At the HSE06 level, BeNH (P4/nmm) shows a total magnetic moment per atom of 0.00 μB per atom.